{"compound": "rhombohedral B7NP6", "space_group": "R3", "method": "PET-OMat-S+D3(BJ) (machine-learned potential)", "min. optical phonon freq. at Γ (imag. as negative) [cm⁻¹]": 307.1}
{"compound": "trigonal LaAgCdSb2", "space_group": "P3m1", "system": "under 1 GPa pressure", "method": "HSE06", "min. optical phonon freq. at Γ (imag. as negative) [cm⁻¹]": 46.70}
{"compound": "hexagonal RbYS2", "space_group": "P63/mmc", "system": "under biaxial strain of +2.25% in the (10-10) plane", "method": "LDA", "min. optical phonon freq. at Γ (imag. as negative) [cm⁻¹]": 45.90}
{"compound": "rhombohedral MgIn2GeO6", "space_group": "R3", "method": "r²SCAN", "min. optical phonon freq. at Γ (imag. as negative) [cm⁻¹]": 143.4, "average high-frequency dielectric constant": 3.967, "mean long-wavelength refractive index": 1.992, "birefringence n∥ − n⊥ relative to the optic axis": -0.055}
{"compound": "monoclinic Cs3LaIn2S6", "space_group": "Cm", "method": "PET-OMat-S (machine-learned potential)", "min. optical phonon freq. at Γ (imag. as negative) [cm⁻¹]": 49.30}
{"compound": "rhombohedral CsZn2BO3Cl2", "space_group": "R32", "method": "SevenNet-0 (machine-learned potential)", "min. optical phonon freq. at Γ (imag. as negative) [cm⁻¹]": 32.16}
{"compound": "AlB2-type ZrB2", "space_group": "P6/mmm", "system": "shear strain of +2.25% between the [11-20] and [1-100] directions", "method": "MACE-MPA-0 (machine-learned potential)", "min. optical phonon freq. at Γ (imag. as negative) [cm⁻¹]": 401.2}
{"compound": "purple plague (AuAl2)", "method": "LDA", "min. optical phonon freq. at Γ (imag. as negative) [cm⁻¹]": 235.0}